Compound & Case & Functional & Remark & Relative enthalpy at 298 K (vs. separated reactants) [kJ/mol] \\
\hline
an intermediate of the gas-phase reaction Hf(CH3O)3Cp + Si(NH2)4 → Hf(CH3O)2(NH2)Cp + Si(NH2)3(OCH3) & singlet, with both the old and the new bonds; second reactant: a molecular model of an amino group; surface modeled: silicon nitride & r2SCAN-D4//ωB97X-D3(BJ) & not checked against measurements & -53.9 \\
product-side complex on the gas-phase ligand-exchange pathway from Al(CH₃)₂Cl + SiH₂Cl₂ to AlH(CH₃)Cl + SiHCl₂CH₃ & calculated as a singlet & r2SCAN-D4//ωB97X-D3(BJ) & not checked against measurements & -47.3 \\
an intermediate of the gas-phase reaction HN(CH3)2 + SiCl(OSiH3)3 → HCl + Si(OSiH3)3(N(CH3)2) & singlet, whose only reacting bonds are the old H-N and the new Si-N; second reactant: a molecular model of a chloride; surface modeled: silica & ωB97M-V//ωB97X-D3(BJ) & not checked against measurements & -20.4 \\
product complex of the gas-phase reaction Si(CH3)2(N(CH3)2)2 + Si(O)(OSiH3)3 → Si(CH3)2(N(CH3)2)(N(CH2)(CH3)) + Si(OH)(OSiH3)3 & doublet; second reactant: a molecular model of a non-bridging oxygen, which is an Si-O radical; surface modeled: silica & PW6B95-D3(BJ)//ωB97X-D3(BJ) & not checked against measurements & -167.8 \\